First-principles data

Formula  System  Functional  Remark  Φ_coated − Φ_uncoated (step in E_vac at zero band bending) [eV]
pristine m-HfO2(-111)  ordered monolayer of the carboxylic acid C13H10O2 (R-COOH → RCOO* + H*, R = biphenyl-4-yl, H* on a surface anion), molecules packed at 4.58 per nm², 2 to a cell  r2SCAN+rVV10 on rev-vdW-DF2 geometries  this kind of calculation missed its lab check; such changes were mostly too negative  -2.14